DFT results

Compound & Symmetry & System & Functional & Remark & Frequency of resonant phonon scattering [THz] \\
\hline
3C-carborundum & No. 216 & tin substitutional on carbon, neutral charge state & r²SCAN + T-matrix & not checked against measurements & 4.0 \\